Crystal & Space group & Case & Theory & Result \\
\hline
Cu$_{2}$Ge$_{2}$O$_{5}$ & Pnma & - & r2SCAN & net moment 0.0 μB per atom \\
Fe-Co-Rh compound Fe$_{11}$Co$_{2}$Rh$_{3}$ & Pm-3m & (210) facet & r2SCAN & surface energy 2.6 J/m² \\
ordered ScSn$_{0.5}$Ge$_{0.5}$ & P2$_{1}$/m & - & r2SCAN & volume 21 Å³ per atom \\
Be15SiB2C6 & P-4m2 & - & HSE06 & calculated least direct gap 1.17 eV \\